- amorphous In-Ga-Zn-O (In:Ga:Zn = 1:4:1), Ga atom (bonded to 4 O; 3.83 Å from the defect) at interstitial H (charge -1; as a hydroxyl; nearest metals Ga at 2.3 Å, Ga at 2.5 Å, Ga at 2.5 Å, Ga at 2.9 Å and In at 3.3 Å): LAK on r²SCAN geometries (remark: such values missed their lab check; a learned potential made the glass; metals trap two of the electrons, and in HSE06 such forms are almost never as stable as charge +1; includes a lasting rearrangement of the glass) ⁷¹Ga quadrupole coupling C_Q (eQV_zz/h) 6.6 MHz
- amorphous In-Ga oxide (In:Ga = 1:2), Ga atom (bonded to 4 O; 3.83 Å from the defect) at an O vacancy (charge 0; the missing O was bonded to 1 In and 2 Ga; nearest metals Ga at 1.7 Å, In at 1.8 Å, Ga at 2.4 Å, Ga at 3.4 Å and Ga at 3.4 Å): HSE06 on r²SCAN geometries (remark: such values missed their lab check; a learned potential made the glass; it may ionize in a larger cell) ⁷¹Ga quadrupole coupling C_Q (eQV_zz/h) 16.3 MHz
- amorphous Ga2O3 (a-Ga2O3), Ga atom (bonded to 4 O at 1.79 to 1.87 Å), defect-free, quenched sample 5: DFT (r2SCAN) (remark: such values missed their lab check; a learned potential made the glass; the sign means little, as η is near 1) ⁷¹Ga quadrupole coupling C_Q (eQV_zz/h) -15.3 MHz, EFG asymmetry parameter η 0.93
- amorphous In-Ga oxide (In:Ga = 1:5), Ga atom (bonded to 4 O; 3.60 Å from the defect) at an O vacancy holding one H (charge +1; as H on metal; the missing O was bonded to 1 In and 2 Ga; nearest metals Ga at 1.6 Å, Ga at 2.0 Å, In at 2.5 Å, Ga at 3.3 Å and Ga at 3.6 Å): LAK on r²SCAN geometries (remark: such values missed their lab check; a learned potential made the glass) ⁷¹Ga quadrupole coupling C_Q (eQV_zz/h) 23.7 MHz
- amorphous Ga-Zn mixed oxide with a molar Ga-to-Zn ratio of 2:1, Ga atom (bonded to 4 O; 4.00 Å from the defect) at an O vacancy holding two H (charge 0; as two H on metals; the missing O was bonded to 2 Ga and 2 Zn; nearest metals Ga at 2.2 Å, Ga at 2.4 Å, Zn at 2.5 Å, Zn at 2.6 Å and Ga at 3.6 Å): HSE06 on r²SCAN geometries (remark: such values missed their lab check; a learned potential made the glass; the sign means little, as η is near 1) ⁷¹Ga quadrupole coupling C_Q (eQV_zz/h) 11.7 MHz
- amorphous In-Ga-Zn-O (In:Ga:Zn = 2:3:1), Ga atom (bonded to 4 O; 3.60 Å from the defect) at interstitial H (charge -1; as H on metal; nearest metals In at 1.7 Å, In at 3.0 Å, Ga at 3.1 Å, Ga at 3.3 Å and Ga at 3.6 Å): DFT (r2SCAN) (remark: such values missed their lab check; a learned potential made the glass; usually not the lowest form at this charge) ⁷¹Ga quadrupole coupling C_Q (eQV_zz/h) -7.9 MHz, EFG asymmetry parameter η 0.36
- amorphous Ga-Zn mixed oxide with a molar Ga-to-Zn ratio of 5:1, Ga atom (bonded to 5 O; 3.21 Å from the defect) at an O vacancy (charge +2; the missing O was bonded to 2 Ga and 1 Zn; nearest metals Zn at 2.1 Å, Ga at 2.4 Å, Ga at 2.6 Å, Ga at 2.9 Å and Ga at 3.2 Å): DFT (r2SCAN) (remark: such values missed their lab check; a learned potential made the glass) ⁷¹Ga quadrupole coupling C_Q (eQV_zz/h) 13.0 MHz, EFG asymmetry parameter η 0.69
- amorphous In-Ga oxide (In:Ga = 2:1), Ga atom (bonded to 6 O at 1.86 to 2.17 Å), defect-free, quenched sample 8: DFT (r2SCAN) (remark: such values missed their lab check; a learned potential made the glass) ⁷¹Ga quadrupole coupling C_Q (eQV_zz/h) -26.3 MHz, EFG asymmetry parameter η 0.57